Crystal & Space group & Case & Method & Result \\
\hline
zinc metagermanate & Pnma, No. 62 & - & r2SCAN & volume 9.3 Å³/atom \\
Ga$_{6}$Al$_{2}$Y & P6/mmm, No. 191 & - & r2SCAN & density 5.665 g/cm³; mean distance to the nearest neighbour 2.663 Å; mean distance from the Y site to its 14 nearest neighbours 3.092 Å \\
Ca$_{2}$CN$_{2}$H$_{2}$ & P$\bar{3}$m1, No. 164 & constrained to the Sr$_{2}$CN$_{2}$H$_{2}$ lattice & PBEsol & elastic Debye temperature 432.2 K \\
ScTa5 & C2/m & - & PBEsol & calculated band gap 0.00 eV \\